{"formula": "Co2Pd3Pt3", "sg": "Fmmm, #69", "xc": "DFT (PBEsol)", "remark": "not the ground state", "atomic volume [A^3/atom]": 14}